Q: What does r2SCAN shifted to the HSE06 gap give for MgScNpO6 (P-31c)?
A: The n(0) is 2.21, the electronic part of the relative permittivity (ε_el) is 4.87, the 589 nm refractive index is 2.30, the long-wavelength Δn is 0.095, the birefringence at 589 nm is 0.103 and the Abbe number V_d is 15.

Q: What does DFT (r2SCAN) give for orthorhombic SrTa2F11 (Ibam)?
A: The ⟨q_Bader⟩(Sr) is 1.78 e, the ⟨q_Bader⟩(Ta) is 3.09 e and the ⟨q_Bader⟩(F) is -0.72 e.

Task: estimate the r2SCAN+rVV10 result for monoclinic K2ScPaSe4 (P2/m).
Answer: Sc-3d N(E_F) per eV per Sc atom 0.84, Pa-6d N(E_F) per eV per Pa atom 0.40, Pa-5f N(E_F) per eV per Pa atom 1.44 and Se-4p N(E_F) per eV per Se atom 0.040

Q: What does DFT (r2SCAN) give for hexagonal SrRh6SiAs3 (P-6m2)?
A: The 400–700 nm absorption cross section per volume of a sphere in water in the small-particle limit is 13 μm²/μm³ and the 700–1350 nm absorption cross section per volume of a sphere in water in the small-particle limit is 4.7 μm²/μm³.